DFT results

copper carbodiimide (CuCN2) (space group Cmcm, orthorhombic), (1 0 0) slab, film thickness 5.9 Å
functional: r2SCAN meta-GGA
remark: doubtful: the cells may differ in a second way, such as a distortion that only some of them made, so their differences needn't come from the stated change
surface energy σ: 0.38 J m⁻²

PbSnSe2 (space group R-3m), (11-20) surface, 6.4 Å film
functional: HISS
remark: doubtful: it includes the strain energy of another functional's geometry
surface energy σ: 0.51 J m⁻²

Fe4Co3Pd(1 1 0) slab (space group I41/amd, tetragonal), film thickness 10.2 Å
functional: TM
remark: doubtful: it includes the strain energy of another functional's geometry
surface energy σ: 2.57 J m⁻²

Cs2KCrBr6(1 1 0) slab (space group Fm-3m, cubic), film thickness 15.7 Å
functional: SevenNet-0 (machine-learned potential)
surface energy σ: 0.11 J m⁻²

Cd3Hg2Se2Te3(0 1 0) slab (space group Cm, monoclinic), film thickness 4.5 Å
functional: SCAN+rVV10
remark: doubtful: it includes the strain energy of another functional's geometry
surface energy σ: 0.25 J m⁻²

Ti2Al (space group Pnma), (001) surface, 12.6 Å film
functional: r²SCAN+D3(BJ)
surface energy σ: 2.38 J m⁻²

NaHgF3(11-20) slab (space group R3c, rhombohedral), film thickness 5.9 Å
functional: PET-MAD-S 1.6 (machine-learned potential)
surface energy σ: 0.32 J m⁻²

Sc4Pd2NiZn(11-20) slab (space group R-3m, rhombohedral), film thickness 4.6 Å
functional: PET-OMat-S (machine-learned potential)
surface energy σ: 1.04 J m⁻²

RuPSe(0 1 0) slab (space group P21/c, monoclinic), film thickness 8.9 Å
functional: PET-OMAD-S (machine-learned potential)
surface energy σ: 1.30 J m⁻²

Ca2HgSn(1 1 0) slab (space group Fm-3m, cubic), film thickness 13.3 Å
functional: GGA-PBEsol
surface energy σ: 0.70 J m⁻²

molybdenum diphosphide (MoP2) (space group Cmc21, orthorhombic), (1 0 0) slab, film thickness 6.2 Å
functional: HSE06 hybrid DFT
remark: doubtful: it includes the strain energy of another functional's geometry
surface energy σ: 2.59 J m⁻²

K2TlVSe4 (space group I-42m), (001) surface, 7.6 Å film
functional: PET-OMat-S (machine-learned potential)
surface energy σ: 0.12 J m⁻²

K2PbSnAs2 (space group P3m1), (11-20) surface, 10.5 Å film
functional: GGA-PBEsol
surface energy σ: 0.46 J m⁻²

Ba6Au2Al(1 0 0) slab (space group Fmmm, orthorhombic), film thickness 8.5 Å
functional: PET-OMAD-S (machine-learned potential)
surface energy σ: 0.33 J m⁻²

In5PAs4(1 0 0) slab (space group Imm2, orthorhombic), film thickness 8.6 Å
functional: HSE06 hybrid DFT
surface energy σ: 0.55 J m⁻²

GeSi6C (space group R3m), (11-20) surface, 3.7 Å film
functional: MS-PBEl
remark: doubtful: it includes the strain energy of another functional's geometry
surface energy σ: 0.93 J m⁻²

IrPdSi2(0 0 1) slab (space group P21/m, monoclinic), film thickness 12.1 Å
functional: HSE06 hybrid DFT
remark: doubtful: it includes the strain energy of another functional's geometry
surface energy σ: 2.06 J m⁻²

WRh2(1 0 1) slab (space group I41/amd, tetragonal), film thickness 7.6 Å
functional: r²SCAN+SOC
remark: doubtful: it includes the strain energy of another functional's geometry
surface energy σ: 3.17 J m⁻²

KGdTe2 (space group R-3m), (10-10) surface, 7.7 Å film
functional: HSE06 hybrid DFT
remark: doubtful: it includes the strain energy of another functional's geometry
surface energy σ: 0.60 J m⁻²

Ni3Au2CuSn6(10-10) slab (space group P-31m, trigonal), film thickness 6.1 Å
functional: SevenNet-l3i5 (machine-learned potential)
surface energy σ: 0.76 J m⁻²

Zr6GeBi2(10-10) slab (space group P-62m, hexagonal), film thickness 6.6 Å
functional: PET-OMat-S (machine-learned potential)
surface energy σ: 1.12 J m⁻²

BaFeP (space group P4/nmm), (100) surface, 17.1 Å film
functional: r2SCAN meta-GGA
surface energy σ: 1.02 J m⁻²

germanium ditelluride (GeTe2) (space group C2/c, monoclinic), (0 0 1) slab, film thickness 14.4 Å
functional: GGA-PBEsol
surface energy σ: 0.38 J m⁻²

AuSn4Sb(0 0 1) slab (space group C2/c, monoclinic), film thickness 11.8 Å
functional: HISS
remark: doubtful: it includes the strain energy of another functional's geometry
surface energy σ: 0.41 J m⁻²